Computed values

r²SCAN predicts that MgCrAs [Amm2] has a K0 of 76 GPa.

r²SCAN predicts that Mn3Ga2O8 [C2/m] has a K0 of 176 GPa.